crystal & space group & functional & remark & mixing enthalpy with respect to Fm-3m ScS and Fm-3m ScP [meV per atom] \\
\hline
Sc2PS & P4/mmm, No. 123 & HSE06 & doubtful: it includes the strain energy of another functional's geometry & -69.81 \\